Computed values

Ce1 In1 O1 Se2 (P4/nmm)
functional: MACE-MPA-0 (machine-learned potential)
mean atomic volume: 22 Å³ per atom

In2 O3 (C2/m), pressurized to 10 GPa
functional: HSE06
calculated Eg: 2.4 eV
experimental value: In2 O3 (Ia-3) at ambient pressure: band gap 2.6 eV

C8H9NOS (P-1), pressurized to 3 GPa
functional: HSE06+D3
calculated minimum direct energy gap: 4.456 eV
mh* (harmonic average over directions): 1.947 m₀

As1 In2 P1 (Pm), under biaxial strain of +1.5% in the (100) plane
functional: GFN1-xTB (tight binding)
mean atomic volume: 28 Å³ per atom

Pt3 S1 Se5 (P31m), +1.5% strain applied along the [11-20] axis
functional: rev-vdW-DF2
mean atomic volume: 20 Å³ per atom

Pd1 Ta6 V2 (Immm)
functional: HSE06
mean atomic volume: 17 Å³ per atom

Cu1 F6 Si1 (P-31c)
functional: SevenNet-0 (machine-learned potential)
enthalpy of formation: -2.4 eV/atom

Al1 Ca1 In1 Se4 (I-4), under biaxial strain of +2% in the (100) plane
functional: LDA
electron effective mass m*: 0.24 m₀